## amorphous In-Ta oxide (In:Ta = 5:1)
r2SCAN results
remark: a learned potential made the glass; not checked against measurements
percentage of 4-coordinated In: 1 %
percentage of 5-coordinated In: 40 %
percentage of 6-coordinated In: 56 %
percentage of 7-coordinated In: 4 %